Calculated properties

With MS2, we obtain for Zr₃NiCu₂Al₃ (space group P6̄2m) an average DOS within approximately ±0.2 eV of the Fermi level of 0.516 states/eV per atom.
With r2SCAN+rVV10, we obtain for PdCuZnAl (space group F4̄3m) an average DOS within approximately ±0.2 eV of the Fermi level of 0.258 states/eV per atom and an average band velocity magnitude at E_F of 12.25 10⁵ m/s.
With r²SCAN, we obtain for Nb3Ta2Mo (space group Amm2) an average DOS within approximately ±0.2 eV of the Fermi level of 1.128 states/eV per atom, a polarization-averaged intraband plasma energy of 7.108 eV and a product of resistivity and electron mean free path, averaged over directions of 5.666 10⁻¹⁶ Ω m².
With LDA, we obtain for TiNiSi₂ (space group P4/nmm) an average DOS within approximately ±0.2 eV of the Fermi level of 0.721 states/eV per atom.
With GGA-PBEsol, we obtain for Mg₅InAl (space group P4/mmm) (remark: doubtful: the k-mesh, or the interpolation on it, may be too coarse) an average DOS within approximately ±0.2 eV of the Fermi level of 0.357 states/eV per atom.
With r²SCAN, we obtain for In₂B₃As₂Sb₃ (space group Imm2) an average DOS within approximately ±0.2 eV of the Fermi level of 0.129 states/eV per atom.
Calculations on Mo3WN4 (space group P-6m2) with GGA-PBEsol yield an average DOS within approximately ±0.2 eV of the Fermi level of 0.519 states/eV per atom.
With HSE, we obtain for TaMoZn₄ (space group F4̄3m) an average DOS within approximately ±0.2 eV of the Fermi level of 0.281 states/eV per atom.
Calculations on HfRhPtZn (space group I4̄m2) with r²SCAN yield an average DOS within approximately ±0.2 eV of the Fermi level of 0.266 states/eV per atom, an average band velocity magnitude at E_F of 7.818 10⁵ m/s, a polarization-averaged intraband plasma energy of 5.359 eV, an intraband plasma frequency ω_p (E ∥ ab) of 2.933 eV, an ω_p ∥ c of 8.303 eV and a product of resistivity and electron mean free path, averaged over directions of 14.12 10⁻¹⁶ Ω m².
With r2SCAN-L, we obtain for Ca₂PdNiZn (space group Imm2) (at 10 gigapascals) an average DOS within approximately ±0.2 eV of the Fermi level of 0.449 states/eV per atom.
With LDA, we obtain for ZrGaAl₂ (space group I4/mmm) (at 15 gigapascals) an average DOS within approximately ±0.2 eV of the Fermi level of 0.288 states/eV per atom and an average band velocity magnitude at E_F of 6.833 10⁵ m/s.
Calculations on Ag₃TiAl₄ (space group P4/mmm) with LDA (VWN) yield an average DOS within approximately ±0.2 eV of the Fermi level of 0.445 states/eV per atom.